{"compound": "HfN(110) (rock salt type) covered by Re(0001)", "method": "r2SCAN+rVV10", "ideal work of separation (W_sep) [J m-2]": 4.40, "interfacial work of adhesion (bounded above by 2γ of the metal) [J m-2]": 4.40, "angle of contact [degrees]": 68, "interface spacing [Å]": 2.14}